Simulation summary

Task: estimate the r²SCAN result for Sr8Pd2Ga (space group Cm).
Answer: mean Bader charge on strontium atoms 0.96 e, mean Bader charge on palladium atoms -2.59 e and mean Bader charge on gallium atoms -2.49 e

Task: estimate the r²SCAN result for Sc2PtZn (space group P4/mmm).
Answer: mean Bader charge on scandium atoms 1.57 e, mean Bader charge on platinum atoms -1.94 e and mean Bader charge on zinc atoms -1.21 e

Q: What does r²SCAN give for HfTi3In3 (space group P63/m)?
A: The mean Bader charge on hafnium atoms is 0.85 e, the mean Bader charge on titanium atoms is 0.59 e and the mean Bader charge on indium atoms is -0.88 e.

Task: estimate the r²SCAN result for La2Co2GaC (space group Immm).
Answer: mean Bader charge on lanthanum atoms 1.43 e, mean Bader charge on cobalt atoms -0.46 e, mean Bader charge on gallium atoms -0.54 e and mean Bader charge on carbon atoms -1.38 e

Q: What does r2SCAN+U give for Cs2InV2F7 (space group I4/mmm)?
A: The mean Bader charge on cesium atoms is 0.90 e, the mean Bader charge on indium atoms is 0.94 e, the mean Bader charge on vanadium atoms is 1.62 e and the mean Bader charge on fluorine atoms is -0.85 e.

Q: What does r²SCAN give for AmSb5O12 (space group R-3m)?
A: The mean Bader charge on americium atoms is 2.21 e, the mean Bader charge on antimony atoms is 2.68 e and the mean Bader charge on oxygen atoms is -1.30 e.

Task: estimate the r2SCAN+rVV10 result for TlMg2In2Cl7 (space group C2/m).
Answer: mean Bader charge on thallium atoms 0.80 e, mean Bader charge on magnesium atoms 1.74 e, mean Bader charge on indium atoms 0.81 e and mean Bader charge on chlorine atoms -0.84 e

Q: What does r2SCAN+U give for quadruple perovskite SrCu3Fe4O12?
A: The mean Bader charge on strontium atoms is 1.60 e, the mean Bader charge on copper atoms is 1.33 e, the mean Bader charge on iron atoms is 1.94 e and the mean Bader charge on oxygen atoms is -1.11 e.

Q: What does r2SCAN+rVV10 give for C4H4N4O (space group P21/c)?
A: The mean Bader charge on carbon atoms is 0.71 e, the mean Bader charge on hydrogen atoms is 0.17 e, the mean Bader charge on oxygen atoms is -0.54 e and the mean Bader charge on nitrogen atoms is -0.74 e.

Task: estimate the r²SCAN result for Pd8Sn2Bi (space group C2/m).
Answer: mean Bader charge on palladium atoms -0.28 e, mean Bader charge on tin atoms 0.83 e and mean Bader charge on bismuth atoms 0.57 e

Task: estimate the r²SCAN result for V11Fe (space group Immm).
Answer: mean Bader charge on vanadium atoms 0.11 e and mean Bader charge on iron atoms -1.21 e

Q: What does r2SCAN+rVV10 give for Na3TlCl6 (space group P-31c)?
A: The mean Bader charge on sodium atoms is 0.89 e, the mean Bader charge on thallium atoms is 1.39 e and the mean Bader charge on chlorine atoms is -0.67 e.

Task: estimate the r²SCAN result for Sr3Ca2Pt2 (space group C2/m).
Answer: mean Bader charge on strontium atoms 1.07 e, mean Bader charge on calcium atoms 1.01 e and mean Bader charge on platinum atoms -2.61 e

Task: estimate the r2SCAN+rVV10 result for C22H18N4O6 (space group P-1).
Answer: mean Bader charge on carbon atoms 0.30 e, mean Bader charge on hydrogen atoms 0.22 e, mean Bader charge on oxygen atoms -1.10 e and mean Bader charge on nitrogen atoms -0.98 e

Q: What does r²SCAN give for CaAu2Si (space group Cmcm)?
A: The mean Bader charge on calcium atoms is 1.47 e, the mean Bader charge on gold atoms is -1.02 e and the mean Bader charge on silicon atoms is 0.57 e.

Task: estimate the r²SCAN result for MgCrN2 (space group Pna21).
Answer: mean Bader charge on magnesium atoms 1.70 e, mean Bader charge on chromium atoms 1.68 e and mean Bader charge on nitrogen atoms -1.69 e

Task: estimate the r²SCAN result for Ca2Zn4Ga3Ge (space group P-4m2).
Answer: mean Bader charge on calcium atoms 1.40 e, mean Bader charge on zinc atoms -0.22 e, mean Bader charge on gallium atoms -0.45 e and mean Bader charge on germanium atoms -0.56 e

Task: estimate the r2SCAN+rVV10 result for ZrAt2Cl (space group Cmcm).
Answer: mean Bader charge on zirconium atoms 1.70 e, mean Bader charge on astatine atoms -0.49 e and mean Bader charge on chlorine atoms -0.72 e

Q: What does r2SCAN+rVV10 give for PtAgBi6 (space group R-3)?
A: The mean Bader charge on platinum atoms is -0.93 e, the mean Bader charge on silver atoms is -0.25 e and the mean Bader charge on bismuth atoms is 0.20 e.

Task: estimate the r²SCAN result for Ni4PdPt3 (space group P4/mmm).
Answer: mean Bader charge on nickel atoms 0.39 e, mean Bader charge on palladium atoms -0.24 e and mean Bader charge on platinum atoms -0.45 e

Q: What does r2SCAN+U give for Pb3FeF9·H2O (space group P-1)?
A: The mean Bader charge on lead atoms is 1.63 e, the mean Bader charge on iron atoms is 2.13 e, the mean Bader charge on oxygen atoms is -1.24 e, the mean Bader charge on hydrogen atoms is 0.64 e and the mean Bader charge on fluorine atoms is -0.78 e.

Q: What does r²SCAN give for BaTaO2N (space group P4/mmm)?
A: The mean Bader charge on barium atoms is 1.53 e, the mean Bader charge on tantalum atoms is 2.83 e, the mean Bader charge on oxygen atoms is -1.35 e and the mean Bader charge on nitrogen atoms is -1.66 e.

Task: estimate the r2SCAN+rVV10 result for K2Cu2CrTe4 (space group C2/m).
Answer: mean Bader charge on potassium atoms 0.78 e, mean Bader charge on copper atoms 0.18 e, mean Bader charge on chromium atoms 1.06 e and mean Bader charge on tellurium atoms -0.75 e

Task: estimate the r²SCAN result for Hf4N3 (space group I4/mmm).
Answer: mean Bader charge on hafnium atoms 1.52 e and mean Bader charge on nitrogen atoms -2.03 e